Calculated properties

At the r2SCAN level, CaPtSn4 (space group P2_1/m) shows a density of states at the Fermi level with spin-orbit coupling of 0.38 per eV per atom.
According to r2SCAN, Au5Zn2Ga2 (space group C2/m) has a density of states at the Fermi level with spin-orbit coupling of 0.29 per eV per atom.